Simulation summary

Crystal & System & Functional & Remark & Transition level below conduction band (+1/-1, between each charge's most stable site, counting only the hydride at -1) [eV] & Transition level below conduction band (+1/-1, between each charge's most stable site) [eV] \\
\hline
hydrogen interstitial in low-density a-InGaZnO$_4$ with a density of 5.24 g cm⁻³ & structure 5, 168 atoms per cell & HSE06 & a learned potential made the glass; not checked against measurements; the RPA puts such levels lower in energy & -0.68 & -0.41 \\